Calculated properties

DD-r2SCAN gives the F-F pair (F_i–F_i) in IGZO (InGaZnO4) [P2/m] (no cation disorder, net spin moment 1 μB in charge state -1 and 0 μB in charge state -2, charge state -2 being a metastable configuration) (remark: one charge is never the lowest (negative U); such values missed their lab check) a vertical emission energy if radiative (electron capture at charge -1) of 0.22 eV, a vertical photoionization energy (electron release from charge -2) of 2.83 eV, a vertical emission energy if radiative (hole capture at charge -2) of 1.26 eV and a vertical photoionization energy (hole release from charge -1) of 3.86 eV.
DFT (r2SCAN) gives the Be-Mg pair (Be_Ga–Mg_Ga) in α-gallium nitride (spin magnetic moments of 1 and 0 μB in charge states +1 and 0, respectively) (remark: one charge is never the lowest (negative U); the spin is unsure; one charge would lose its carrier to a band; such energies were too low in their lab check) a vertical emission energy if radiative (electron capture at charge +1) of 1.42 eV and a vertical photoionization energy (hole release from charge +1) of 0.95 eV.
hybrid DFT (HSE06) predicts that a Ca-for-In substitution in bixbyite indium oxide (on In bonded to 6 O at 2.18 Å on average, magnetization 2 μB per cell at charge +1 and 1 μB per cell at charge 0) (remark: the same atoms are lower as another defect; such energies were too low in their lab check) has a vertical emission energy if radiative (electron capture at charge +1) of 1.04 eV.
hybrid DFT (HSE06) predicts that the F-vacancy pair (F_O–V_O) in quartz (silica) [P3_221] (net magnetization 1 μB (q = 0), 0 μB (q = -1), metastable geometry for q = 0) (remark: it has rearranged away from the named sites; such energies were too low in their lab check) has a vertical emission energy if radiative (electron capture at charge 0) of 0.18 eV, a vertical photoionization energy (electron release from charge -1) of 5.92 eV, a vertical emission energy if radiative (hole capture at charge -1) of 1.90 eV and a vertical photoionization energy (hole release from charge 0) of 7.64 eV.
DD-r2SCAN predicts that an As-for-O substitution in alpha-alumina [R-3c] (net magnetization 0 μB (q = +3), 1 μB (q = +2), metastable geometry for q = +3) (remark: it has rearranged away from the named sites; one charge is never the lowest (negative U); such values missed their lab check) has a vertical emission energy if radiative (electron capture at charge +3) of 3.69 eV, a vertical photoionization energy (electron release from charge +2) of 8.33 eV, a vertical emission energy if radiative (hole capture at charge +2) of 1.82 eV and a vertical photoionization energy (hole release from charge +3) of 6.46 eV.
DFT (r2SCAN) gives the C-vacancy pair (C_Si–V_Si) in 4H-silicon carbide (hk configuration on the Si sublattice, M = 0 μB (q = 0) and 1 μB (q = -1), metastable geometry in the -1 charge state) (remark: the spin is unsure; may be a broken-symmetry spin state; such energies were too low in their lab check) a vertical emission energy if radiative (electron capture at charge 0) of 1.17 eV, a vertical photoionization energy (electron release from charge -1) of 1.71 eV, a vertical emission energy if radiative (hole capture at charge -1) of 0.90 eV and a vertical photoionization energy (hole release from charge 0) of 1.43 eV.
hybrid DFT (HSE06) gives S on As's site next to a vacancy of Ga in zinc-blende GaAs [F-43m] (net spin 1 μB at charge -1 and 0 μB at charge -2) (remark: such energies were too low in their lab check) a vertical emission energy if radiative (electron capture at charge -1) of 0.70 eV, a vertical photoionization energy (electron release from charge -2) of 1.00 eV, a vertical emission energy if radiative (hole capture at charge -2) of 0.35 eV and a vertical photoionization energy (hole release from charge -1) of 0.65 eV.
hybrid DFT (HSE06) predicts that the In-O pair (In_Si–O_i) in diamond cubic silicon [Fd-3m] (spin magnetic moments of 0 and 1 μB in charge states +1 and 0, respectively) (remark: such energies were too low in their lab check) has a vertical emission energy if radiative (electron capture at charge +1) of 0.69 eV and a vertical photoionization energy (hole release from charge +1) of 0.45 eV.
hybrid DFT (HSE06) gives interstitial N in ordered Hf0.5Zr0.5O2 [Pc] (spin magnetic moments of 1 and 0 μB in charge states -2 and -3, respectively) (remark: one charge is never the lowest (negative U); the same atoms are lower as another defect; the host also self-traps holes; such energies were too low in their lab check) a vertical emission energy if radiative (hole capture at charge -3) of 1.28 eV and a vertical photoionization energy (hole release from charge -2) of 4.43 eV.
DFT (r2SCAN) gives an As-for-O substitution in monoclinic zirconia (on O bonded to 4 Zr at 2.21 Å on average, magnetization 0 μB per cell at charge +5 and 1 μB per cell at charge +4, not the lowest-energy form at charge +5) (remark: it has rearranged away from the named sites; one charge is never the lowest (negative U); an unsure charge correction; such energies were too low in their lab check) a vertical emission energy if radiative (electron capture at charge +5) of 0.72 eV.
HISS gives the S-vacancy pair (S_O–V_O) in monoclinic hafnium oxide [P2_1/c] (at O sites with 3 Hf neighbors (average 2.08 Å) and 3 Hf neighbors (average 2.08 Å), spin moment 1 μB in the -1 charge state and 0 μB in the -2 charge state) (remark: it has rearranged away from the named sites; one charge is never the lowest (negative U); the host also self-traps holes; such values missed their lab check) a vertical emission energy if radiative (hole capture at charge -2) of 5.32 eV.
DD-r2SCAN predicts that the Al-O pair (Al_Si–O_N) in β-silicon nitride (on N bonded to 3 Si at 1.73 Å on average, magnetization 1 μB per cell at charge -1 and 0 μB per cell at charge -2) (remark: one charge is never the lowest (negative U); the pair isn't bound at some charges; such values missed their lab check) has a vertical emission energy if radiative (electron capture at charge -1) of 0.68 eV, a vertical photoionization energy (electron release from charge -2) of 3.38 eV, a vertical emission energy if radiative (hole capture at charge -2) of 3.58 eV and a vertical photoionization energy (hole release from charge -1) of 6.27 eV.
DFT (r2SCAN) gives a Rh-for-Ga substitution in monoclinic gallium oxide (on Ga bonded to 6 O at 2.00 Å on average, magnetization 1 μB per cell at charge +1 and 0 μB per cell at charge 0) (remark: such energies were too low in their lab check) a vertical emission energy if radiative (electron capture at charge +1) of 1.35 eV and a vertical photoionization energy (electron release from charge 0) of 2.70 eV.
HISS predicts that a Hf-for-Al substitution in wurtzite aluminum nitride [P6_3mc] (spin magnetic moments of 0 and 1 μB in charge states +1 and 0, respectively) (remark: such values missed their lab check) has a vertical emission energy if radiative (electron capture at charge +1) of 0.30 eV, a vertical photoionization energy (electron release from charge 0) of 2.31 eV, a vertical emission energy if radiative (hole capture at charge 0) of 4.31 eV and a vertical photoionization energy (hole release from charge +1) of 6.31 eV.
DFT (r2SCAN) predicts that an Al-for-Ge substitution in alpha-quartz germanium dioxide (net magnetization 2 μB (q = +1), 1 μB (q = 0), metastable geometry for q = 0) (remark: one charge would lose its carrier to a band; such energies were too low in their lab check) has a vertical emission energy if radiative (electron capture at charge +1) of 3.86 eV and a vertical photoionization energy (hole release from charge +1) of 0.36 eV.
DFT (r2SCAN) gives a Ti-for-La substitution in hexagonal lanthanum oxide [P-3m1] (net magnetization 1 μB (q = 0), 0 μB (q = -1), metastable geometry for q = 0) (remark: the spin is unsure; the host also self-traps holes; such energies were too low in their lab check) a vertical emission energy if radiative (hole capture at charge -1) of 2.75 eV.
DFT (r2SCAN) gives a Mg-for-B substitution in hexagonal boron nitride (spin magnetic moments of 1 and 0 μB in charge states 0 and -1, respectively) (remark: it has rearranged away from the named sites; such energies were too low in their lab check) a vertical emission energy if radiative (electron capture at charge 0) of 2.66 eV, a vertical photoionization energy (electron release from charge -1) of 3.75 eV, a vertical emission energy if radiative (hole capture at charge -1) of 1.04 eV and a vertical photoionization energy (hole release from charge 0) of 2.12 eV.
DD-r2SCAN gives a Ti-for-B substitution in cubic boron arsenide [F-43m] (net magnetization 0 μB (q = +1), 1 μB (q = 0), metastable geometry for q = 0) (remark: it has rearranged away from the named sites; such values missed their lab check) a vertical emission energy if radiative (electron capture at charge +1) of 0.95 eV, a vertical photoionization energy (electron release from charge 0) of 1.28 eV, a vertical emission energy if radiative (hole capture at charge 0) of 0.60 eV and a vertical photoionization energy (hole release from charge +1) of 0.93 eV.
HISS gives a vacancy on the W sublattice in 2H-tungsten diselenide (net magnetization 2 μB (q = 0), 3 μB (q = -1), metastable geometry for q = 0) (remark: the spin is unsure; such values missed their lab check) a vertical emission energy if radiative (electron capture at charge 0) of 1.08 eV, a vertical photoionization energy (electron release from charge -1) of 1.25 eV, a vertical emission energy if radiative (hole capture at charge -1) of 0.29 eV and a vertical photoionization energy (hole release from charge 0) of 0.46 eV.
hybrid DFT (HSE06) gives a Ni-for-Ti substitution in rutile titanium dioxide (spin magnetic moments of 1 and 2 μB in charge states -1 and -2, respectively) (remark: depends on the cell's size; such energies were too low in their lab check) a vertical emission energy if radiative (electron capture at charge -1) of 1.39 eV.
HISS predicts that a vacancy on the P sublattice in cubic gallium phosphide (spin magnetic moments of 0 and 1 μB in charge states +3 and +2, respectively) (remark: one charge is never the lowest (negative U); such values missed their lab check) has a vertical emission energy if radiative (electron capture at charge +3) of 1.71 eV, a vertical photoionization energy (electron release from charge +2) of 2.52 eV and a vertical photoionization energy (hole release from charge +3) of 0.83 eV.
hybrid DFT (HSE06) gives the In-vacancy pair (In_Zn–V_Zn) in wurtzite zinc oxide (spin magnetic moments of 2 and 1 μB in charge states +1 and 0, respectively) (remark: such energies were too low in their lab check) a vertical emission energy if radiative (electron capture at charge +1) of 1.35 eV and a vertical photoionization energy (hole release from charge +1) of 1.20 eV.